{"formula": "lutetium orthoniobate", "sg": "P2/c", "xc": "PBE", "ΔEf [eV per atom]": -3.11}